Simulation summary

## Cu$_3$La$_4$Sb$_8$ in I-42m
r²SCAN+rVV10 results
reflection dip wavelength λ$_{dip}$: 660 nm
reflectivity at the bottom of the spectral dip: 41 %

## AlKO$_2$ in Fd-3m
DFT-r2SCAN results
ΔE$_f$: -2.73 eV per atom
lab value: AlKO2 (Pbca): formation enthalpy = -1141 kJ/mol (298 K)

## FeGeMoO$_6$ in P4$_2$nm
DFT-r2SCAN results
mean atomic spin moment of iron including its induced spin density: 4.69 Bohr magnetons
mean atomic spin moment of molybdenum including its induced spin density: 0.76 Bohr magnetons

## Pd8CuBi2 in C2/m
DFT-r2SCAN results
maximum ρλ over the transport axes: 16.1 ×10⁻¹⁶ Ω m²

## AlIrMgPt in F-43m
DFT-r2SCAN results
average Mg Bader charge: 1.63 e
average Ir Bader charge: -1.96 e
average Pt Bader charge: -1.84 e
average Al Bader charge: 2.17 e

## clinopyroxene CaGe$_2$MgO$_6$
DFT-r2SCAN results
Mg quadrupolar coupling constant C$_Q$ (absolute value): 0.788 MHz
highest nuclear quadrupole resonance frequency of magnesium: 0.220 MHz
electric field gradient V$_{zz}$ at Ge: -11.8 ×10²¹ V/m²
EFG asymmetry parameter η at the Ge site: 0.58
Ge quadrupolar coupling constant C$_Q$ (absolute value): 56.0 MHz
highest nuclear quadrupole resonance frequency of germanium: 9.08 MHz

## Au$_5$La$_5$Ni$_2$ in C2/m
DFT-r2SCAN results
real permittivity ε′ at 633 nm: -5.8
imaginary part of the dielectric constant at a wavelength of 633 nm: 16

## Ag$_2$Ba$_3$Sb$_4$ in C2/m
r²SCAN+rVV10 results
DOS at the Fermi level (SOC included): 0.12 per eV per atom

## Ac$_2$K$_3$SmTe$_6$ in C2/m
r²SCAN+rVV10 shifted to the HSE06 gap results
remark: 4f levels left out
computed optical absorption onset relative to E$_g$: 0.52 eV
direct absorption onset at α = 10 μm⁻¹: 2.94 eV
direct contribution to the absorption coefficient at 589 nm: 0.00 per μm
ideal PCE at 0.5 μm absorber thickness (direct transitions only): 6.8 %

## Ba$_4$S$_2$SeTe in P2/m
r²SCAN+rVV10 results
elastic stiffness constant C$_{46}$: 11.4 GPa

## Mg$_2$PtSrZn in I4mm
DFT-r2SCAN results
computed band gap with SOC: 0.00 eV

## C$_2$H$_{11}$N$_2$O$_4$P in P2$_1$/c
r²SCAN+rVV10 results
electron DOS mass m$_{de}$: 1.8 m_e
effective density of states in the conduction band at 300 K: 5.9e+19 per cm³
energy of the next conduction band above the lowest one: 0.23 eV
hole effective mass: 48 m_e
hole DOS effective mass: 19 m_e
valence band effective density of states N$_v$ at 300 K: 2.1e+21 per cm³

## rock-salt ZrC in Fm-3m
DFT-r2SCAN results
electronic density of states at the Fermi level N(E$_F$): 0.13 per eV per atom

## InScY$_4$ in P2$_1$/m
DFT-r2SCAN results
maximum ρλ over the transport axes: 43.3 ×10⁻¹⁶ Ω m²
current spin polarization: -7 %

## GaSc$_5$Si$_2$ in I4/mcm
DFT-r2SCAN results
number of 3d electrons per scandium atom in filled states: 1.8
occupied Sc 3d band center relative to the Fermi level: -1.62 eV
number of 4s electrons per gallium atom in filled states: 1.3
occupied Ga 4s band center relative to the Fermi level: -6.43 eV
number of 4p electrons per gallium atom in filled states: 3.0
occupied Ga 4p band center relative to the Fermi level: -1.74 eV

## KBaUS4 in I4mm
r²SCAN+rVV10 results
centroid of the occupied U 5f PDOS (E$_{VBM}$ = 0): -0.99 eV
number of 3p electrons per sulfur atom in filled states: 4.7
centroid of the occupied S 3p PDOS (E$_{VBM}$ = 0): -1.94 eV

## PdTeSe3 in P-1
r²SCAN+rVV10 results
mean Bader atomic volume of palladium: 17.4 Å³
mean Bader atomic volume of tellurium: 36.0 Å³
mean Bader atomic volume of selenium: 26.9 Å³

## Sr11Ga4Sn3 in Fm-3m
DFT-r2SCAN results
net magnetization: 0.00 μ_B/atom

## AgBiPdS$_3$ in P2$_1$2$_1$2$_1$
DFT-r2SCAN results
electric field gradient V$_{zz}$ at Ag: -5.81 ×10²¹ V/m²
EFG asymmetry parameter η at the Ag site: 0.45
electric field gradient V$_{zz}$ at Bi: -35.0 ×10²¹ V/m²
EFG asymmetry parameter η at the Bi site: 0.71
Bi quadrupolar coupling constant C$_Q$ (absolute value): 357 MHz
highest nuclear quadrupole resonance frequency of bismuth: 57.0 MHz

## AgLuO$_8$S$_2$ in P2$_1$/m
DFT-r2SCAN results
average Ag Bader charge: 0.79 e
average Lu Bader charge: 2.34 e
average S Bader charge: 4.10 e
average O Bader charge: -1.42 e

## Al$_4$La$_2$MgPt$_3$ in P-4m2
DFT-r2SCAN results
electric field gradient V$_{zz}$ at La: 9.24 ×10²¹ V/m²
EFG asymmetry parameter η at the La site: 0.03
La quadrupolar coupling constant C$_Q$ (absolute value): 46.0 MHz
highest nuclear quadrupole resonance frequency of lanthanum: 9.86 MHz
electric field gradient V$_{zz}$ at Mg: -0.41 ×10²¹ V/m²
EFG asymmetry parameter η at the Mg site: 0.00

## Al$_4$CuPd$_3$ in R3
DFT-r2SCAN results
closest Cu–Al contact distance: 2.53 Å
closest Pd–Al contact distance: 2.53 Å

## Bi$_3$Sn$_4$ in R-3m
r²SCAN+rVV10 results
ε$_2$^inter(0.5 eV): 311
ε$_2$^inter(0.75 eV): 148
ε$_2$^inter(1 eV): 93
ε$_2$^inter(1.25 eV): 48
ε$_2$^inter(1.5 eV): 25
ε$_2$^inter(2 eV): 8.6

## La$_3$NiPt$_2$Sn$_2$Zn in Amm2
DFT-r2SCAN results
modulus of rigidity (G): 35.8 GPa
E: 94.9 GPa
Poisson coefficient: 0.32
calculated density: 9.52 g cm⁻³
modulus of hydrostatic compression: 89.4 GPa
elastic anisotropy index Aᵁ: 0.23